AlBNP (P-6m2, hexagonal)
functional: PBEsol+D3(BJ)
V/N: 13 Å³ per atom